{"formula": "BeCdHg₂Te₄", "sg": "I-4", "xc": "DFT (r2SCAN)", "hole eff. mass (directional harmonic avg.) [mₑ]": 0.159, "Hill shear modulus [GPa]": 18.36, "isotropic Young's modulus in the Voigt–Reuss–Hill (VRH) scheme [GPa]": 48.41, "ΔE_mix vs. I-42m BeCd₃Te₄ and I-42m BeHg₃Te₄ [meV atom⁻¹]": 1.125, "ν_VRH": 0.318, "longitudinal sound velocity v_l (polycrystalline) [km/s]": 3.190}
{"formula": "Ni₂Fe₂Co₃", "sg": "Cm", "xc": "DFT-LDA", "DOS near E_F (about ±0.4 eV) [states/eV per atom]": 1.459, "spin polarization near E_F [%]": -19.17, "maximum spin magnetic moment on a single atom [Bohr magnetons]": 2.162}
{"formula": "gadolinium niobate", "sg": "I4₁/a", "case": "(101) slab, film thickness 14.2 Å", "xc": "DFT (PBEsol)", "EA [eV]": 2.5}
{"formula": "Hf₄Ru₃Ir", "sg": "I4/mmm", "case": "(100) slab, film thickness 11.4 Å", "xc": "DFT (PBEsol)", "DOS near E_F (about ±0.2 eV) [states/eV per atom]": 0.516}